MACE-MPA-0 (machine-learned potential) gives Sn2GeSiO8 [Cmm2, No. 35] a volume per atom of 10.6 Å³ per atom.
GGA-PBE gives GaVC2 [P3m1] (-1% biaxial strain in the (0001) plane) a strain-induced change in total energy of 2.522 meV per atom and an average in-plane normal stress (+ tensile, − compressive) of -2.763 GPa.